With HISS, we obtain for a Ge dangling bond (backed by two Si and one Ge) with added F near the interface of SiO2 on relaxed Si0.25Ge0.75(001) (1.4 Å from interface 1 on the Si0.25Ge0.75 side) (remark: one site in one model; shallow levels aren't counted; a lower structure may be missing) a stable charge state q for EF anywhere in the Si0.25Ge0.75 band gap of 0.00 e.